Calculated properties

## Ti2Mo3 (R-3m)
optB88-vdW results
density of electronic states g(E) within roughly 0.2 eV on either side of the Fermi level: 0.953 states/eV per atom

## cubic Mg2Sn, at 1 GPa
revPBE results
remark: doubtful
density of electronic states g(E) within roughly 0.2 eV on either side of the Fermi level: 0.070 states/eV per atom

## Li2PtGa (F-43m), on the lattice of Li2PtAl
GGA-PBEsol results
density of electronic states g(E) within roughly 0.2 eV on either side of the Fermi level: 0.336 states/eV per atom
average electron speed at the Fermi level: 8.743 10⁵ m/s

## 2H-Ag, +3% uniaxial strain along [1-100]
SCC-DFTB (tight binding) results
density of electronic states g(E) within roughly 0.2 eV on either side of the Fermi level: 0.352 states/eV per atom
average electron speed at the Fermi level: 11.11 10⁵ m/s
E_strain: 2.822 meV/atom
σ_uniaxial (tensile > 0): 1.304 GPa

## MoP (P-6m2), +4.5% biaxial strain in the (10-10) plane, other dimensions held
r2SCAN meta-GGA results
density of electronic states g(E) within roughly 0.2 eV on either side of the Fermi level: 0.415 states/eV per atom
average electron speed at the Fermi level: 5.829 10⁵ m/s
free-carrier plasma energy averaged over all directions: 5.087 eV
product of resistivity and electron mean free path, averaged over directions: 12.20 10⁻¹⁶ Ω m²
E_strain: 95.55 meV/atom
average in-plane stress (σxx + σyy)/2 (tensile > 0): 21.27 GPa

## Li2CuP (P63/mmc)
rSCAN results
density of electronic states g(E) within roughly 0.2 eV on either side of the Fermi level: 0.083 states/eV per atom

## Ti2CN (P4/mmm), on the lattice of Zr2CN
GGA-PBEsol results
density of electronic states g(E) within roughly 0.2 eV on either side of the Fermi level: 0.427 states/eV per atom
average electron speed at the Fermi level: 4.776 10⁵ m/s
free-carrier plasma energy averaged over all directions: 4.831 eV
in-plane Drude plasma frequency: 4.722 eV
Drude ħω_p (c-axis component): 5.041 eV
product of resistivity and electron mean free path, averaged over directions: 10.72 10⁻¹⁶ Ω m²

## HfTi2N3 (P-3m1), on the lattice of HfZr2N3
r2SCAN meta-GGA results
density of electronic states g(E) within roughly 0.2 eV on either side of the Fermi level: 0.442 states/eV per atom

## MoVC2 (P-3m1)
rSCAN results
density of electronic states g(E) within roughly 0.2 eV on either side of the Fermi level: 0.759 states/eV per atom
average electron speed at the Fermi level: 3.019 10⁵ m/s

## Au (I4/mmm)
GGA-PBEsol results
density of electronic states g(E) within roughly 0.2 eV on either side of the Fermi level: 0.283 states/eV per atom
average electron speed at the Fermi level: 13.43 10⁵ m/s
free-carrier plasma energy averaged over all directions: 8.924 eV
in-plane Drude plasma frequency: 8.936 eV
Drude ħω_p (c-axis component): 8.900 eV
product of resistivity and electron mean free path, averaged over directions: 8.400 10⁻¹⁶ Ω m²
experiment: Au (Fm-3m): plasma energy 9 eV (approximate, Drude plasma energy), plasma energy 8.89 eV (Drude fit to optical data)

## AgCd (Pm-3m)
WC results
density of electronic states g(E) within roughly 0.2 eV on either side of the Fermi level: 0.250 states/eV per atom
average electron speed at the Fermi level: 14.61 10⁵ m/s
free-carrier plasma energy averaged over all directions: 9.249 eV
product of resistivity and electron mean free path, averaged over directions: 8.854 10⁻¹⁶ Ω m²

## L12 HfAl3
GGA-PBE results
density of electronic states g(E) within roughly 0.2 eV on either side of the Fermi level: 0.443 states/eV per atom
average electron speed at the Fermi level: 8.045 10⁵ m/s

## CsCl-type LaZn (Pm-3m)
GGA-PBEsol results
density of electronic states g(E) within roughly 0.2 eV on either side of the Fermi level: 1.015 states/eV per atom
average electron speed at the Fermi level: 4.260 10⁵ m/s
free-carrier plasma energy averaged over all directions: 5.100 eV
product of resistivity and electron mean free path, averaged over directions: 10.59 10⁻¹⁶ Ω m²

## WMoC (P3m1), on the lattice of HfMoC
WC results
density of electronic states g(E) within roughly 0.2 eV on either side of the Fermi level: 0.597 states/eV per atom
average electron speed at the Fermi level: 5.539 10⁵ m/s

## LaAlGe (P4/nmm)
GGA-PBEsol results
density of electronic states g(E) within roughly 0.2 eV on either side of the Fermi level: 0.685 states/eV per atom

## TiTa3Al2C2 (P3m1)
GGA-PBEsol results
density of electronic states g(E) within roughly 0.2 eV on either side of the Fermi level: 0.340 states/eV per atom
Hill shear modulus: 129.5 GPa
Young's modulus (Voigt–Reuss–Hill average): 317.1 GPa
elastic stiffness constant C11: 355.9 GPa
elastic stiffness constant C12: 115.0 GPa
elastic stiffness constant C13: 114.2 GPa